{"compound": "Mo2SmTlO8", "space_group": "P4/nnc", "method": "r2SCAN meta-GGA", "elastic constant (C11) [GPa]": 82.7, "elastic constant (C12) [GPa]": 28.0, "elastic constant (C13) [GPa]": 45.1, "elastic constant (C33) [GPa]": 111, "elastic constant (C44) [GPa]": 41.0, "elastic constant (C66) [GPa]": 27.0}
{"compound": "Co2NiTe6", "space_group": "P-31m", "method": "r2SCAN+rVV10", "elastic constant (C11) [GPa]": 128, "elastic constant (C12) [GPa]": 57.1, "elastic constant (C13) [GPa]": 31.0, "elastic constant (C33) [GPa]": 48.0, "elastic constant (C44) [GPa]": 17.0, "elastic constant (C15) [GPa]": 9.4}
{"compound": "In2NbTi3C2", "space_group": "P3m1", "method": "r2SCAN meta-GGA", "elastic constant (C11) [GPa]": 306, "elastic constant (C12) [GPa]": 77.9, "elastic constant (C13) [GPa]": 73.2, "elastic constant (C33) [GPa]": 272, "elastic constant (C44) [GPa]": 99.5, "elastic constant (C14) [GPa]": -4.1}
{"compound": "RuGe4P4", "space_group": "P1", "method": "r2SCAN meta-GGA", "elastic constant (C44) [GPa]": 82.4, "elastic constant (C55) [GPa]": 108, "elastic constant (C66) [GPa]": 98.2, "elastic constant (C14) [GPa]": -6.4, "elastic constant (C15) [GPa]": 5.7, "elastic constant (C16) [GPa]": 8.9}
{"compound": "Sn2Mg3Sr", "space_group": "C2/m", "method": "r2SCAN meta-GGA", "elastic constant (C11) [GPa]": 69.1, "elastic constant (C12) [GPa]": 21.1, "elastic constant (C13) [GPa]": 26.5, "elastic constant (C22) [GPa]": 83.8, "elastic constant (C23) [GPa]": 22.6, "elastic constant (C33) [GPa]": 62.0}
{"compound": "VGa2Br8", "space_group": "C2/m", "method": "r2SCAN+U+rVV10", "elastic constant (C46) [GPa]": -1.7}
{"compound": "GeB2O3F2", "space_group": "P31m", "method": "r2SCAN+rVV10", "elastic constant (C11) [GPa]": 279, "elastic constant (C12) [GPa]": 83.5, "elastic constant (C13) [GPa]": 14.6, "elastic constant (C33) [GPa]": 70.4, "elastic constant (C44) [GPa]": 36.7, "elastic constant (C15) [GPa]": 5.2}
{"compound": "SrNiTeO6", "space_group": "P312", "method": "r2SCAN+U", "elastic constant (C11) [GPa]": 241, "elastic constant (C12) [GPa]": 98.6, "elastic constant (C13) [GPa]": 61.9, "elastic constant (C33) [GPa]": 135, "elastic constant (C44) [GPa]": 45.7, "elastic constant (C15) [GPa]": -18.2}
{"compound": "Al4Zn2Sr", "space_group": "Cmmm", "method": "r2SCAN meta-GGA", "elastic constant (C11) [GPa]": 81.9, "elastic constant (C12) [GPa]": 60.1, "elastic constant (C13) [GPa]": 56.0, "elastic constant (C22) [GPa]": 104, "elastic constant (C23) [GPa]": 44.8, "elastic constant (C33) [GPa]": 91.1}
{"compound": "TeSe2", "space_group": "P21", "method": "r2SCAN+rVV10", "elastic constant (C44) [GPa]": 4.1, "elastic constant (C55) [GPa]": 3.7, "elastic constant (C66) [GPa]": 13.1, "elastic constant (C15) [GPa]": 0.4, "elastic constant (C25) [GPa]": 0.2, "elastic constant (C35) [GPa]": 0.0}
{"compound": "C4H13NO6P2Zn", "space_group": "P-1", "method": "r2SCAN+rVV10", "elastic constant (C11) [GPa]": 44.4, "elastic constant (C12) [GPa]": 14.0, "elastic constant (C13) [GPa]": 16.0, "elastic constant (C22) [GPa]": 52.4, "elastic constant (C23) [GPa]": 31.3, "elastic constant (C33) [GPa]": 39.3}
{"compound": "CuEu", "space_group": "Pm-3m", "method": "r2SCAN meta-GGA", "elastic constant (C11) [GPa]": 63.7, "elastic constant (C12) [GPa]": 30.7, "elastic constant (C44) [GPa]": 23.8}
{"compound": "SrSn5Te6", "space_group": "C2/m", "method": "r2SCAN+rVV10", "elastic constant (C46) [GPa]": 22.3}
{"compound": "TiPd4Sn", "space_group": "C2/m", "method": "r2SCAN meta-GGA", "elastic constant (C44) [GPa]": 63.4, "elastic constant (C55) [GPa]": 33.6, "elastic constant (C66) [GPa]": 78.3, "elastic constant (C15) [GPa]": 15.7, "elastic constant (C25) [GPa]": -5.6, "elastic constant (C35) [GPa]": -0.1}
{"compound": "Ir2Ni4Fe", "space_group": "C2/m", "method": "r2SCAN meta-GGA", "elastic constant (C46) [GPa]": 4.3}
{"compound": "GaNb2N", "space_group": "P63/mmc", "method": "r2SCAN meta-GGA", "elastic constant (C11) [GPa]": 327, "elastic constant (C12) [GPa]": 163, "elastic constant (C13) [GPa]": 142, "elastic constant (C33) [GPa]": 367, "elastic constant (C44) [GPa]": 148}
{"compound": "CoHf2P", "space_group": "P21/m", "method": "r2SCAN meta-GGA", "elastic constant (C11) [GPa]": 325, "elastic constant (C12) [GPa]": 127, "elastic constant (C13) [GPa]": 99.3, "elastic constant (C22) [GPa]": 260, "elastic constant (C23) [GPa]": 136, "elastic constant (C33) [GPa]": 260}
{"compound": "AlAuAgY", "space_group": "F-43m", "method": "r2SCAN meta-GGA", "elastic constant (C11) [GPa]": 125, "elastic constant (C12) [GPa]": 91.0, "elastic constant (C44) [GPa]": 12.4}
{"compound": "SrAl2H2", "space_group": "P-3m1", "method": "r2SCAN meta-GGA", "elastic constant (C11) [GPa]": 122, "elastic constant (C12) [GPa]": 27.1, "elastic constant (C13) [GPa]": 19.2, "elastic constant (C33) [GPa]": 58.3, "elastic constant (C44) [GPa]": 40.0, "elastic constant (C14) [GPa]": -7.9}
{"compound": "AgAuSe4", "space_group": "P21/m", "method": "r2SCAN+rVV10", "elastic constant (C44) [GPa]": 18.3, "elastic constant (C55) [GPa]": 9.7, "elastic constant (C66) [GPa]": 28.7, "elastic constant (C15) [GPa]": 4.7, "elastic constant (C25) [GPa]": 4.2, "elastic constant (C35) [GPa]": 6.1}
{"compound": "YAl7N8", "space_group": "Cm", "method": "r2SCAN meta-GGA", "elastic constant (C46) [GPa]": 10.8}
{"compound": "A15 V3Ga", "space_group": "Pm-3n", "method": "r2SCAN meta-GGA", "elastic constant (C11) [GPa]": 232, "elastic constant (C12) [GPa]": 88.1, "elastic constant (C44) [GPa]": 64.2}
{"compound": "Ni2Pt2Cu", "space_group": "Immm", "method": "r2SCAN meta-GGA", "elastic constant (C44) [GPa]": 118, "elastic constant (C55) [GPa]": 67.8, "elastic constant (C66) [GPa]": 112}
{"compound": "Co2ZnF6", "space_group": "P-31m", "method": "r2SCAN+U", "elastic constant (C11) [GPa]": 173, "elastic constant (C12) [GPa]": 97.5, "elastic constant (C13) [GPa]": 89.5, "elastic constant (C33) [GPa]": 119, "elastic constant (C44) [GPa]": 53.3, "elastic constant (C15) [GPa]": -5.3}